optB88-vdW//rev-vdW-DF2 predicts that the reaction Mo((CH3)3CN)2(N(CH3)2)2* → Mo((CH3)3CN)(N(CH3)2)2* + (CH3)3CN* on Mo(110) precovered with 9.1 O per nm² (surface cell area 1.75 nm²) (remark: the same calculation in rev-vdW-DF2 missed its lab check on clean surfaces' barriers) has a reverse activation energy relative to the separately adsorbed products of 2.66 eV and an E_a,app (from the gas-phase reactant) of -2.68 eV.